sublimation 1/2 Cu2(iPr-guan)2(s) → CuC9H20N3(g), molecular C2221 phase with a 2-formula-unit primitive cell by rev-vdW-DF2 (remark: this method missed its lab check on differences between like compounds; probably too high, as the crystal has no thermal expansion or disorder) -> solid-to-vapor entropy change at 1 bar and 298 K 237 J/(mol K)
perovskite polymorph of BaSnO3, fully relaxed, I4/mcm, pseudocubic setting, a ≤ b ≤ c by PBEsol (remark: the same calculation in PBEsol on the r2SCAN+rVV10 structure missed its lab check; its symmetry isn't settled; the gap is narrow, which makes responses unsure) -> ε∞,aa 4.99, b-axis optical permittivity 4.99, ε∞ along c 4.98
N_O defect in a-In-Zn-O (In/Zn = 2/1), at an O site originally bonded to Zn at 1.87 Å, In at 2.04 Å, Zn at 2.05 Å by DD-PBE0 (remark: a learned potential made the glass; not checked against measurements, and a related check on crystals missed; a single hole may be bound too weakly; one site in one model) -> correlation energy U 0.20 eV
amorphous indium gallium zinc oxide with an atomic ratio of In:Ga:Zn = 1:4:1, Ga atom (bonded to 4 O at 1.84 to 1.89 Å) (the lower in coupling of 2 such), no defects, quench #2 by r²SCAN with semicore states (remark: such values missed their lab check; a learned potential made the glass) -> ⁷¹Ga quadrupolar coupling constant C_Q -19.5 MHz
layered hexagonal ZnO alloyed with Li and Ga (4.17% and 4.17% of the cation sublattice, respectively), flat layers imposed, cell and ions relaxed to zero stress, single Zn44Li2Ga2O48 SQS cell by PBEsol (remark: the same calculation in HSE06 missed its lab check) -> calculated band gap (counting any defect levels) 0.87 eV
a single H adatom on Al(111) by transition-state theory on RPBE with r²SCAN+rVV10's prefactor (remark: the same calculation in r2SCAN+rVV10 missed its lab check on barriers; only a scale, as the barrier is under 3 kT) -> hop frequency per pathway in the easiest direction at 400 °C 1.7e+12 s⁻¹
charge-compensated Al/Sc co-doped polar orthorhombic Hf0.5Zr0.5O2 (Pca2_1) with Al on 6.25% and Sc on 6.25% of cation sites and vacancies on 3.12% of O sites, zero stress, single Hf14Zr14Al2Sc2O62 SQS, single domain, axis 1 ∥ long axis, axis 3 ∥ P (fluorite reference) by r²SCAN+rVV10 (remark: not checked against measurements; a more distorted form of the stress-free polar phase is lower) -> piezoelectric constant e33 -2.03 C/m2, piezoelectric constant e31 -1.94 C/m2, piezoelectric constant e32 -1.98 C/m2, piezoelectric constant e15 -0.41 C/m2, piezoelectric constant e24 0.81 C/m2
the reaction Cu(CH3NC(CH3)NCH2)* → Cu* + CH3NC(CH3)NCH2* on Al-terminated θ-CuAl2(001) by r²SCAN+rVV10//rev-vdW-DF2 (remark: the same calculation in rev-vdW-DF2 missed its lab check; no saddle, as the path falls straight to the products) -> activation energy along the proposed path, from the adsorbed reactant 0.20 eV